We ran sX-LDA on a (110)-oriented surface of tetragonal Pb₂Sn₂SSe₃ [P4mm, No. 99] (11.9 Å slab) and found that its theoretical energy band gap is 0.85 eV. When a Mg_Ni⁰ center in C15b MgLaNi₄ (relative to the pure elements, supercell of 24 atoms) is calculated with r²SCAN, the ΔEf is 0.57 eV. When a (110) film of Ir4Zn5 (about 11 Å thick ({100} on the underlying cubic axes)) is calculated with HSE06, the density of states within about 0.2 eV of the Fermi energy is 0.523 states/eV per atom. When a neutral S vacancy (site 1 of 8) in SnNb2MoS8 [P3m1] (36-atom cell) is calculated with r²SCAN+rVV10, the average outward displacement of the defect's nearest neighbors is 0.224 Å and the maximum atomic displacement in the host lattice is 0.591 Å. When Ba2Ir2Al7In [P2/m] is calculated with HISS (remark: doubtful), the density of states within about 0.4 eV of the Fermi energy is 0.247 states/eV per atom. When a (010)-oriented surface of monoclinic K₂ThAu₂Te₄ [C2/m, No. 12] (9.1 Å slab) is calculated with HSE06, the theoretical energy band gap is 1.55 eV. We ran r²SCAN on a (100)-oriented surface of lanthanum ytterbium oxide perovskite (12.0 Å slab) (remark: 4f levels left out) and found that its valence band maximum below the vacuum level is 5.44 eV. When a V_Sn⁰ center (next to 4 Cu) in monoclinic Au₂Cu₃InSn₆ [Cm, No. 8] (relative to the pure elements, supercell of 36 atoms) is calculated with PET-MAD-S 1.6 (machine-learned potential), the ΔEf is 0.29 eV. We ran rVV10 on a V_W⁰ center (site 1 of 2) in monoclinic WMoS₂Te₂ [Pm, No. 6] (relative to the pure elements, supercell of 24 atoms) and found that its ΔEf is 2.77 eV. We ran HISS on monoclinic Hf₄VS₈Se₂ [Cm, No. 8] and found that its net magnetic moment μ is 0.07 Bohr magnetons per atom. We ran r²SCAN on monoclinic Ca₂PtAu [P2₁/m, No. 11] and found that its density of states within about 0.2 eV of the Fermi energy is 0.324 states/eV per atom. We ran GGA-PBEsol on triclinic Cu₂Co₂Cl₆IBr [P1, No. 1] and found that its density of states within about 0.4 eV of the Fermi energy is 0.697 states/eV per atom, its modulus of rigidity (Hill average) is 5.27 GPa, its VRH Young's modulus is 12.58 GPa, its largest normal-mode wavenumber at the simulation cell's Brillouin-zone center is 348.8 1/cm, its max. atomic spin moment ms is 2.493 μB and its mixing enthalpy with respect to P1 CuCoCl₃I and P1 CuCoCl₃Br is 0.184 meV/atom. We ran r²SCAN on a Bᵢ⁰ center in cubic Sc₂Rh₆B [Fm3̄m, No. 225] (simulation box of 36 atoms) and found that its maximum atomic displacement in the host lattice is 0.303 Å. We ran PET-OMat-S (machine-learned potential) on a neutral Ta-on-Mo antisite in Zr2TaMoC4 [P1] (32-atom cell, from the pure elements) and found that its ΔEf is -1.55 eV. When CaNiSi2 [Cmcm] is calculated with GGA-PBEsol, the volume is 16.8 A^3/atom. We ran SevenNet-l3i5 (machine-learned potential) on orthorhombic Pt₃ZnSb₂ [Cmcm, No. 63] and found that its bulk modulus K is 106 GPa.